crystal	space group	case	functional	depth of empty surface states below the conduction band minimum [eV]	isotropic surface stress f (tensile positive) [N/m]
(114) CuAl3As2Se2 surface	P-4m2	CuAl3As2Se2 termination above CuAl3As2Se2	DFT-r2SCAN	0.53	0.6
(10-1) Ba2ZnO3 surface	C2/c	BaZn termination above BaO2	DFT-r2SCAN	0.70	0.6
ZnVP2O7	P21/c	(110) surface, ending in O over O and ZnVO5	r²SCAN+U	0.49	2.3
BaY2NiO5	Immm	(100) surface, ending in BaY2NiO5 over BaY2NiO5	r²SCAN+U	0.15	1.1
(10-10) calcium borophosphate surface	P3121	O (out of CaO) termination above O, P, Ca (out of CaO) and O	DFT-r2SCAN	0.51	2.0
(010) Mn3SiO4F2 surface	Pnma	Mn termination above F	r²SCAN+U	0.11	0.5
Sr3CaGe2	Ibam	(121) surface, ending in Sr over Sr and SrCa	DFT-r2SCAN	0.11	1.1
(11-20) Ca4PdO6 surface	R-3c	Ca2O2 termination above Ca	DFT-r2SCAN	0.12	0.5
(001) ferrous pyrophosphate surface	P-1	2 O termination above Fe	r²SCAN+U	0.33	1.7
(130) CaTi2O4-type magnesium aluminate surface	-	MgO termination above 2 O	DFT-r2SCAN	1.62	4.4
(20-1) Ca2WO5 surface	C2	Ca termination above O	DFT-r2SCAN	0.32	0.4
(100) inverse perovskite Sr3GeO surface	Pnma	2 Sr termination above Ge	r²SCAN+rVV10	0.47	0.8